Simulation summary

formula	space group	system	functional	remark	result
diantimony trisulfide	C2/m, No. 12	Mn incorporated on the Sb sublattice, 4i site at (0.13, 0, 0.49)	r2SCAN+rVV10 with HSE06 band edges	further charges may be stable	(+/0) donor level below the conduction band 1.38 eV; (0/-) acceptor level above the valence band 0.61 eV; (0/-) acceptor level below the conduction band 0.99 eV
caesium magnesium bromide (21-30) surface	P63/mmc, No. 194	top layer a half-occupied layer of Br, then Br (out of CsBr), Cs (out of CsBr), a half-occupied layer of Br and 2 Mg	r2SCAN+rVV10	-	change in distance of the outermost Br atoms from the slab midplane on relaxation -0.03 Å
monoclinic hafnium(IV) oxide	P21/c, No. 14	defect pair of a F interstitial and Sn incorporated on the Hf sublattice	r2SCAN	Sn_Hf–F_i can rearrange into a lower defect	(0/-) acceptor level above the valence band 0.56 eV; (-/3-) transition level above the valence band 3.78 eV
ordered Ba2Ge0.5Si0.5S4 (010) surface	Pmc21, No. 26	top layer Ba, then 2 S, from the bulk band edges	r2SCAN+rVV10	-	IP 4.82 eV